First-principles data

Ba2H3Cl (P-3m1) by r²SCAN -> density 4.20 g/cm³, energy above competing phases 3 meV/atom, cohesive energy 3.31 eV/atom
LaSrLiCl₆ (P3) by r2SCAN+rVV10 -> density 3.52 g/cm³, energy above competing phases 17 meV/atom, cohesive energy 4.45 eV/atom
YTeSe (P4/nmm) by r²SCAN -> density 6.19 g/cm³, energy above competing phases 155 meV/atom, cohesive energy 4.51 eV/atom, states at Fermi level 0.17 per eV per atom
ThO₄C (Pmm2) by r2SCAN+rVV10 -> density 5.44 g/cm³, cohesive energy 7.03 eV/atom
NbCuK₂S₄ (C2) by r²SCAN -> density 2.85 g/cm³, energy above competing phases -3 meV/atom, cohesive energy 4.22 eV/atom
ZnCaPH (P3m1) by r²SCAN -> density 3.61 g/cm³, energy above competing phases 28 meV/atom, cohesive energy 3.13 eV/atom
Na2LiAlF6 (P-1) by r2SCAN+rVV10 -> density 2.86 g/cm³, cohesive energy 4.73 eV/atom
Au₃Na₃As₂ (R3̄m) by r²SCAN -> density 7.32 g/cm³, energy above competing phases 22 meV/atom, cohesive energy 2.86 eV/atom
Bi₁₃Ni₄I₆ (Immm) by r2SCAN+rVV10 -> density 8.03 g/cm³, energy above competing phases 29 meV/atom, cohesive energy 2.83 eV/atom, states at Fermi level 0.27 per eV per atom
Bi₄AuRh (P4/mmm) by r²SCAN -> density 11.74 g/cm³, energy above competing phases 36 meV/atom, cohesive energy 3.08 eV/atom, states at Fermi level 0.34 per eV per atom
AlThSiC₂ (P3m1) by vdW-DF-cx -> density 7.85 g/cm³, states at Fermi level 0.29 per eV per atom
Ba₂P₂S₆ (P2₁/c) by r2SCAN+rVV10 -> density 3.44 g/cm³, energy above competing phases -64 meV/atom, cohesive energy 4.40 eV/atom
Ga₂ZnSe₄ (P2₁/m) by r2SCAN+rVV10 -> density 5.30 g/cm³, cohesive energy 3.33 eV/atom; vs experimental value: Ga2ZnSe4 (defect chalcopyrite or defect stannite): density 5.13 g/cm³ (298 K)
GaYb₂Ge₂ (P4/mbm) by r²SCAN -> density 8.81 g/cm³, energy above competing phases 44 meV/atom, cohesive energy 3.62 eV/atom, states at Fermi level 0.80 per eV per atom
AlPtSi (F4̄3m) by r²SCAN -> density 8.52 g/cm³, cohesive energy 5.44 eV/atom, states at Fermi level 0.303 per eV per atom
(CO2)(Cl2O) (Amm2) by optB86b-vdW -> density 1.74 g/cm³, energy above competing phases 171 meV/atom
BiTe2Se (Cmcm) by r2SCAN+rVV10 -> density 7.76 g/cm³, energy above competing phases 128 meV/atom, cohesive energy 2.68 eV/atom, states at Fermi level 0.30 per eV per atom
Al₄Mo (Cm) by r2SCAN+rVV10 -> density 4.30 g/cm³, energy above competing phases 47 meV/atom, cohesive energy 4.44 eV/atom, states at Fermi level 0.37 per eV per atom; vs experimental value: density 4.287 g/cm³ (X-ray)
Mo₂InCsO₈ (P3̄m1) by r²SCAN -> density 3.88 g/cm³, energy above competing phases -30 meV/atom, cohesive energy 5.24 eV/atom
CuLa₃GeO₇ (P6₃) by r²SCAN -> density 6.54 g/cm³, energy above competing phases 47 meV/atom, cohesive energy 6.17 eV/atom
Zn₁₂Li (I4/mmm) by r²SCAN -> density 6.75 g/cm³, energy above competing phases 36 meV/atom, cohesive energy 1.51 eV/atom, states at Fermi level 0.34 per eV per atom
Cu₂Pt₂Ba (I4/mmm) by r²SCAN -> density 10.97 g/cm³, cohesive energy 4.58 eV/atom, states at Fermi level 0.375 per eV per atom
LiCo2AuO4 (P-3m1) by r2SCAN+U -> density 8.46 g/cm³, energy above competing phases 5 meV/atom
Ta₂Pr₂O₇Cl₂ (C2/m) by r²SCAN -> density 7.08 g/cm³, energy above competing phases -16 meV/atom
montroydite (HgO) (Pnma) by r2SCAN+rVV10 -> density 11.23 g/cm³, energy above competing phases -417 meV/atom, cohesive energy 2.24 eV/atom; vs experimental value: density 11.1 g/cm³ (red, orthorhombic, 298 K), cohesive energy 400 kJ/mol (heats of formation)
AlPdO₂ (R3̄m) by GGA-PBE -> density 6.43 g/cm³, energy above competing phases -3 meV/atom, cohesive energy 5.33 eV/atom, states at Fermi level 0.12 per eV per atom
Ru₂LaCP (Cmcm) by r²SCAN -> density 8.17 g/cm³, energy above competing phases 17 meV/atom, cohesive energy 6.22 eV/atom, states at Fermi level 0.33 per eV per atom
ScB (P63/mmc) by r2SCAN+rVV10 -> density 3.37 g/cm³, energy above competing phases 31 meV/atom, cohesive energy 5.92 eV/atom, states at Fermi level 0.57 per eV per atom
LiBeGe (F-43m) by GGA-PBE -> density 3.51 g/cm³, energy above competing phases 162 meV/atom, cohesive energy 3.05 eV/atom, states at Fermi level 0.34 per eV per atom
LaKTe₂ (R3̄m) by r2SCAN+rVV10 -> density 4.69 g/cm³, energy above competing phases -90 meV/atom, cohesive energy 4.28 eV/atom
Nb₂NF₇ (C2/m) by r2SCAN+D4 -> density 3.59 g/cm³, energy above competing phases 19 meV/atom
Th₂LiN₃ (P3̄m1) by r²SCAN -> density 8.89 g/cm³, energy above competing phases 112 meV/atom, cohesive energy 6.09 eV/atom